DFT results

* gamma-Ge₃N₄ in Fd3̄m, nitrogen interstitial: r2SCAN with HSE06 band edges (remark: further charges may be stable) zero phonon line (hole capture at charge 0) 1.75 eV, relaxation energy (hole capture at charge 0) 0.78 eV, mean phonon energy (hole capture at charge 0) 83 meV, classical barrier to nonradiative capture (hole capture at charge 0) 0.30 eV, emission peak if radiative (hole capture at charge 0) 0.97 eV, emission width at 300 K (hole capture at charge 0) 0.62 eV
* Mg₂HfO₄ in C2/m, manganese dopant on a hafnium site: r2SCAN with HSE06 band edges (remark: further charges may be stable) zero phonon line (hole capture at charge -1) 2.76 eV, relaxation energy (hole capture at charge -1) 1.25 eV, mean phonon energy (hole capture at charge -1) 56 meV, lower bound on the Huang Rhys factor (hole capture at charge -1) 22.3, classical barrier to nonradiative capture (hole capture at charge -1) 0.46 eV, emission peak if radiative (hole capture at charge -1) 1.51 eV
* Ga₄SbAs₃ in P4̄3m, antisite arsenic on the gallium sublattice: hybrid DFT (HSE06) (remark: further charges may be stable) zero phonon line (hole capture at charge 0) 0.57 eV, relaxation energy (hole capture at charge 0) 0.15 eV, mean phonon energy (hole capture at charge 0) 22 meV, emission peak if radiative (hole capture at charge 0) 0.42 eV, emission width at 300 K (hole capture at charge 0) 0.21 eV
* SrAs2O6 in P-31m, Cl on O's site: r2SCAN with HSE06 band edges (remark: further charges may be stable) zero phonon line (hole capture at charge -1) 4.37 eV, relaxation energy (hole capture at charge -1) 1.47 eV, mean phonon energy (hole capture at charge -1) 55 meV, lower bound on the Huang Rhys factor (hole capture at charge -1) 26.5, classical barrier to nonradiative capture (hole capture at charge -1) 1.43 eV, emission peak if radiative (hole capture at charge -1) 2.90 eV
* BaSr₄Au₂O₈ in I4/mmm, antisite barium on the gold sublattice: r2SCAN with HSE06 band edges (remark: further charges may be stable) zero phonon line (electron capture at charge 0) 1.63 eV, relaxation energy (electron capture at charge 0) 0.71 eV, mean phonon energy (electron capture at charge 0) 46 meV, lower bound on the Huang Rhys factor (electron capture at charge 0) 15.6, classical barrier to nonradiative capture (electron capture at charge 0) 0.29 eV, emission peak if radiative (electron capture at charge 0) 0.91 eV
* ZnInGaO₄ in R3m, potassium dopant on an indium site: DD-RSH-CAM (remark: further charges may be stable) zero phonon line (electron capture at charge 0) 2.33 eV, relaxation energy (electron capture at charge 0) 1.13 eV, mean phonon energy (electron capture at charge 0) 45 meV, lower bound on the Huang Rhys factor (electron capture at charge 0) 25.3, classical barrier to nonradiative capture (electron capture at charge 0) 0.32 eV, emission peak if radiative (electron capture at charge 0) 1.20 eV
* titanite-type CaGe2O5 in C2/c, Mn on Ge's site, site 4e at 0 0.69 0.25: r2SCAN with HSE06 band edges zero phonon line (hole capture at charge 0) 2.33 eV, relaxation energy (hole capture at charge 0) 1.19 eV, mean phonon energy (hole capture at charge 0) 68 meV, lower bound on the Huang Rhys factor (hole capture at charge 0) 17.5, classical barrier to nonradiative capture (hole capture at charge 0) 0.28 eV, emission peak if radiative (hole capture at charge 0) 1.14 eV
* In₄As₃P in P4̄3m, antisite arsenic on the indium sublattice: hybrid DFT (HSE06) (remark: further charges may be stable) zero phonon line (hole capture at charge +1) 0.42 eV, relaxation energy (hole capture at charge +1) 0.21 eV, mean phonon energy (hole capture at charge +1) 25 meV, lower bound on the Huang Rhys factor (hole capture at charge +1) 8.5, classical barrier to nonradiative capture (hole capture at charge +1) 0.05 eV